DFT results

At the r²SCAN + T-matrix level, a boron interstitial defect (B_i) in Si (charge state -1) (remark: not checked against measurements; rough, as its electronic state depends on the k-points) shows a lowest phonon resonance frequency (sharp or broad resonance) in the scattering phase shifts of 3.0 THz.
At the HSE06 (partly with r²SCAN force constants) + T-matrix level, tin-site gallium (Ga_Sn) in rutile SnO2 in P4_2/mnm (charge state +1) (remark: not checked against measurements; the defect's scattering is probably a little low; a charged defect's resonance can depend on the cell's size) shows a lowest phonon resonance frequency (sharp or broad resonance) in the scattering phase shifts of 4.2 THz.
According to HSE06 (partly with r²SCAN force constants) + T-matrix, silicon-site tantalum (Ta_Si) in 4H-SiC (4H polytype, quasicubic silicon site, +1 charge state) (remark: not checked against measurements; the defect's scattering is probably a little low; a charged defect's resonance can depend on the cell's size; from a small supercell, whose images affect the defect strongly) has a lowest phonon resonance frequency (sharp or broad resonance) in the scattering phase shifts of 3.5 THz.
At the r²SCAN + T-matrix level, Cr on B's site in BN in F-43m (charge +1, 2 unpaired electrons) (remark: not checked against measurements; the defect's scattering is probably a little low; a charged defect's resonance can depend on the cell's size; leaves out scattering by the defect's spin or reorientation) shows a lowest phonon resonance frequency (sharp or broad resonance) in the scattering phase shifts of 7.2 THz.
According to r²SCAN + T-matrix, a silicon interstitial defect (Si_i) in beta-Ga2O3 in C2/m (charge state +4) (remark: not checked against measurements; the defect's scattering is probably a little low; a charged defect's resonance can depend on the cell's size; rough, as a distortion around the defect is nearly unstable) has a lowest phonon resonance frequency (sharp or broad resonance) in the scattering phase shifts of 1.1 THz.
According to PBEsol (partly with r²SCAN force constants) + T-matrix, phosphorus-site chlorine (Cl_P) in GaP (charge state 0, optimized geometry with off-center Cl) (remark: not checked against measurements; rough, as an atom is too loosely held to be harmonic) has a lowest phonon resonance frequency (sharp or broad resonance) in the scattering phase shifts of 1.6 THz.
At the r²SCAN + T-matrix level, aluminum-site iridium (Ir_Al) in AlN (q = -1, spin state 2S = 3) (remark: not checked against measurements; the defect's scattering is probably a little low; a charged defect's resonance can depend on the cell's size; leaves out scattering by the defect's spin or reorientation) shows a lowest phonon resonance frequency (sharp or broad resonance) in the scattering phase shifts of 1.9 THz.
According to r²SCAN + T-matrix, a nickel interstitial defect (Ni_i) in zinc-blende Ge0.5Si0.5 in F-43m (ordered structure, neutral charge state) (remark: not checked against measurements; the real, disordered material conducts heat much less well; rough, as an atom is too loosely held to be harmonic) has a lowest phonon resonance frequency (sharp or broad resonance) in the scattering phase shifts of 1.7 THz.
At the r²SCAN + T-matrix level, hafnium-site phosphorus (P_Hf) in monoclinic HfO2 (charge state +1, P relaxed off-center) (remark: not checked against measurements; the defect's scattering is probably a little low; a charged defect's resonance can depend on the cell's size; the host's anharmonic force constants fit less well than usual) shows a lowest phonon resonance frequency (sharp or broad resonance) in the scattering phase shifts of 2.2 THz.
At the HSE06 (partly with r²SCAN force constants) + T-matrix level, zinc-site magnesium (Mg_Zn) in ZnO (charge-neutral) (remark: not checked against measurements) shows a lowest phonon resonance frequency (sharp or broad resonance) in the scattering phase shifts of 5.5 THz.
According to PBEsol (partly with r²SCAN force constants) + T-matrix, Hf on Al's site in alpha-Al2O3 in R-3c (charge +1) (remark: not checked against measurements; the defect's scattering is probably a little low; a charged defect's resonance can depend on the cell's size) has a lowest phonon resonance frequency (sharp or broad resonance) in the scattering phase shifts of 3.3 THz.
According to r²SCAN + T-matrix, O on Ge's site in diamond-cubic Ge in Fd-3m (charge -1, 1 unpaired electron, O relaxed off the site, like an interstitial beside a vacancy) (remark: not checked against measurements; leaves out scattering by the defect's spin or reorientation; rough, as an atom is too loosely held to be harmonic) has a lowest phonon resonance frequency (sharp or broad resonance) in the scattering phase shifts of 1.1 THz.